formula, space group, functional, remark, enthalpy of mixing ΔH_mix from the I4/mmm end members VAl3 and VZn3 [meV/atom]
orthorhombic ZnAl5V2, "Cmmm, no. 65", PBEsol, doubtful: the cell and its end members may not have kept one structure, -16.10